{"compound": "a free-standing (100) film of 8 cation layers cut from tetragonal (P42/nmc) Hf0.5Zr0.5O2", "system": "indexed on a 3.6 × 3.6 × 5.2 Å cell, Hf and Zr in alternate planes, with 1 HF taken up on each face per 37 Å² cell", "method": "HSE06 on r2SCAN+rVV10 geometries", "remark": "not checked against measurements; it may have no barrier to the lower form; only metastable", "surface energy σ (mean of both faces, relative to the crystal and free HF at 0 K) [J m⁻²]": 0.36, "relative energy ΔE taking the bulk m-phase (P21/c) and isolated HF at 0 K as zero [meV per cation]": 228.5}